Simulation summary

1. cubic CuFeF$_{6}$ [Fm$\bar{3}$m]: r²SCAN+U formation energy relative to the convex hull 21 meV atom⁻¹, volumetric mass density 3.57 g/cc